- ordered Hf0.5Ti0.5O2 [No. 4], neutral O monovacancy (site 4 of 4), 24-atom supercell, referenced to the pure elements: MACE-MPA-0+D3(BJ) (machine-learned potential) E_f 5.17 eV
- ordered Hf0.25Zr0.5Ti0.25O2 [No. 111], neutral O monovacancy (4-fold site), 24-atom supercell, referenced to the pure elements: SevenNet-l3i5 (machine-learned potential) E_f 5.77 eV
- Fe3Co2Ni [P4/mmm], neutral Fe-on-Ni antisite, 24-atom cell, from the pure elements: MACE-MPA-0 (machine-learned potential) E_f -0.26 eV
- SrGa2Se4 [Cccm], neutral Ar interstitial, 28-atom cell, from the pure elements: PET-OMat-S (machine-learned potential) E_f 0.86 eV
- GaMg2P4V [No. 82], neutral Ga monovacancy, 32-atom supercell, referenced to the pure elements: PBEsol E_f 2.62 eV
- L12 AuCu3 [Pm-3m], neutral Au vacancy, 32-atom cell, Cu-rich: r2SCAN (remark: doubtful: it includes the strain energy of another functional's geometry) E_f 1.27 eV
- In4GaP3As2 [Cm], neutral P-on-In antisite (site 1 of 4), 30-atom cell, from the pure elements: r2SCAN (remark: doubtful: it includes the strain energy of another functional's geometry) E_f 2.33 eV
- Al2Si2Sr [No. 164], neutral Sr self-interstitial, 30-atom supercell, referenced to the pure elements: LAK (remark: doubtful: it includes the strain energy of another functional's geometry) E_f 3.24 eV
- ordered SnS0.5Se0.5Te [No. 156], neutral Te monovacancy (site 1 of 2), 24-atom supercell, referenced to the pure elements: LDA E_f 0.59 eV
- IrLaSi3 [No. 107], neutral Ir monovacancy, 45-atom supercell, referenced to the pure elements: r2SCAN E_f 4.04 eV
- BiPd [No. 194], neutral Pd self-interstitial, 32-atom host supercell, Pd-rich regime: r2SCAN (remark: doubtful) E_f 0.34 eV
- AlAs2In2Sb [No. 156], neutral Sb monovacancy, 24-atom supercell, referenced to the pure elements: LDA (remark: doubtful: it includes the strain energy of another functional's geometry) E_f 2.13 eV
- Si [No. 63], neutral H at an interstitial site, in-plane strain: +1% biaxial, plane: (11-20), cell size: 32 atoms, μi = μi(pure element): optB88-vdW (remark: doubtful: it includes the strain energy of another functional's geometry) E_f 1.60 eV
- CGa2O [No. 156], neutral O monovacancy, 36-atom supercell, referenced to the pure elements: MS2 (remark: doubtful: it includes the strain energy of another functional's geometry) E_f 4.46 eV
- ordered Zr0.25Ti0.75O2 [No. 8], neutral H at an interstitial site, 36-atom supercell, referenced to the pure elements: SevenNet-0 (machine-learned potential) E_f -0.12 eV
- hP12-WB2 [P63/mmc], neutral W vacancy, 48-atom cell, B-rich: LDA (remark: doubtful: it includes the strain energy of another functional's geometry) E_f 1.59 eV
- M'-YTaO4 [P2/c], neutral Y vacancy, 24-atom cell, from the pure elements: MACE-MPA-0 (machine-learned potential) E_f 12.57 eV
- antiperovskite Sr3PbO [Pm-3m], neutral O vacancy, 40-atom cell, from the pure elements: MACE-MPA-0 (machine-learned potential) E_f 6.60 eV
- B2Ta3 [No. 127], neutral B monovacancy, 30-atom host supercell, B-rich regime: PBE E_f 3.32 eV
- Ag2GaLi [No. 225], neutral Ga monovacancy, 32-atom supercell, referenced to the pure elements: PET-MAD-S 1.6 (machine-learned potential) E_f 1.28 eV
- MgS2SeZn2 [No. 156], neutral Mg self-interstitial, +1.5% biaxial epitaxial strain on (0001) (ordered-phase indexing), 24-atom simulation cell, elemental phases as reference: PET-OMAD-S (machine-learned potential) E_f 1.20 eV
- Mo2GaC MAX phase [P63/mmc], neutral Mo-on-Ga antisite, 32-atom cell, from the pure elements: r2SCAN E_f 1.66 eV
- trirutile MgO6Sb2, neutral Mg monovacancy, 36-atom supercell, referenced to the pure elements: SevenNet-0 (machine-learned potential) E_f 8.94 eV
- Ti2C [Fd-3m], neutral O interstitial, 24-atom cell, C-rich: MACE-MPA-0 (machine-learned potential) E_f -5.86 eV
- ordered CuAl0.5Ga0.5S2 [No. 164], neutral Ga monovacancy, 32-atom supercell, referenced to the pure elements: PBE E_f 3.84 eV
- W4Se7Te [P3m1], neutral Se interstitial, 36-atom cell, from the pure elements: PBE+D3(BJ) E_f 2.23 eV
- HfSSe3Sn [No. 156], neutral Hf monovacancy, 24-atom supercell, referenced to the pure elements: PBE+D3(BJ) E_f 6.99 eV
- B1 PbS, neutral F at an interstitial site, 32-atom host supercell, S-rich regime: PBEsol E_f -1.86 eV
- Hf3S4Se2 [P-3m1], neutral H interstitial, 36-atom cell, from the pure elements: MACE-MPA-0+D3(BJ) (machine-learned potential) E_f 0.35 eV
- ordered MgSn0.5Si0.5N2 [No. 82], neutral Si monovacancy, 32-atom supercell, referenced to the pure elements: PBE+D3(BJ) (remark: doubtful: it includes the strain energy of another functional's geometry) E_f 11.83 eV
- matlockite-type BaClF, neutral F monovacancy, 24-atom supercell, referenced to the pure elements: SevenNet-l3i5 (machine-learned potential) E_f 5.29 eV
- C3Nb4Ta2 [No. 12], neutral Nb monovacancy (site 2 of 2), 27-atom supercell, referenced to the pure elements: SevenNet-0 (machine-learned potential) E_f 3.73 eV